Computed values

## Pu₂LiRb₃O₆ (C2/m, #12)
DFT-r2SCAN results
electron effective mass along [100]: 4.5 m_0

## PrHBrCl (R3m, #160)
r²SCAN+rVV10 results
average volume per atom: 23.2 Å^3/atom

## Ga₅Pd₃La₂ (Ibam, #72)
DFT-r2SCAN results
color coordinate L*: 75
colour parameter a*: 2
CIELAB b* (+ yellow, − blue): 4
chroma C*: 4

## BiIn₅Mg₆ (Cmmm, #65)
DFT-r2SCAN results
average Bader charge of Mg: 1.41 e
average Bader charge of In: -1.39 e
average Bader charge of Bi: -1.53 e

## BiBaF₆ (R3̄m, #166)
DFT-HSE06 results
largest magnitude of the magnetisation integrated over one Bi-centred atomic sphere: 0.15 Bohr magnetons
largest magnitude of the magnetisation integrated over one F-centred atomic sphere: 0.12 Bohr magnetons

## Cs2Rh2NpS6 (C2/m)
r²SCAN+rVV10 results
maximum spin moment within an atomic sphere: 2.88 Bohr magnetons

## RbK2PuBr6 (P21/c)
r²SCAN+U results
4p orbital population per Rb atom (occupied states): 6.0
rubidium 4p band centre (filled states only, valence band top at zero): -10.03 eV
3p orbital population per K atom (occupied states): 6.0
potassium 3p band centre (filled states only, valence band top at zero): -12.93 eV
6d orbital population per Pu atom (occupied states): 1.9
5f orbital population per Pu atom (occupied states): 5.2

## OsRa₂H₆ (Fm3̄m, #225)
DFT-r2SCAN results
⟨V_Bader⟩(Ra): 30.6 Å3
⟨V_Bader⟩(Os): 19.4 Å3
⟨V_Bader⟩(H): 10.1 Å3

## RhNbTaTi (P4mm, #99)
DFT-r2SCAN results
color coordinate L*: 81
colour parameter a*: 1
CIELAB b* (+ yellow, − blue): 9
chroma C*: 9

## GaPt₅Mn (P4/mmm, #123)
DFT-r2SCAN results
partial DOS of Mn 3d states at EF per eV and Mn atom: 0.31
partial DOS of Pt 5d states at EF per eV and Pt atom: 0.72
partial DOS of Ga 4s states at EF per eV and Ga atom: 0.051
partial DOS of Ga 4p states at EF per eV and Ga atom: 0.25

## InPb₂LiBr₆ (R3, #146)
r²SCAN+rVV10 results
energy offset between the first and second valence bands: 0.79 eV

## CrCa₃N₄ (Pbca, #61)
DFT-r2SCAN results
electron DOS effective mass: 2.3 m_0
CB effective density of states at 300 K: 9e+19 cm^-3
energy distance from the lowest conduction band to the next: 0.00 eV
hole effective mass mp*: 5.4 m_0
density of states effective mass of holes: 8.7 m_0
hole effective density of states (Nv) at 300 K: 6.4e+20 cm^-3